Calculated properties

| crystal | space group | case | method | remark | B 1s core-level binding energy shift from the defect-free crystal [eV] |
|---|---|---|---|---|---|
| h-BN | P63/mmc | B on N's site, at the measured lattice, charge 0, atom: B with 3 N at 1.45 to 1.47 Å, 2.9 Å from the defect | PBEsol ΔSCF on r2SCAN geometries | such values missed their lab check, which had only other elements | 0.07 |